Formula  Symmetry  Case  Functional  Result
Ga3ScO6  R-3  -  GFN1-xTB (tight binding)  transverse speed of sound in a polycrystal 2.151 km/s; elastic Debye temperature 334.5 K
Ga3Al2Sb3Bi2  R3m  -2% biaxial strain in the (0001) plane  PBEsol  energy relative to the unstrained cell 8.465 meV/atom; mean in-plane stress, positive in tension -2.275 GPa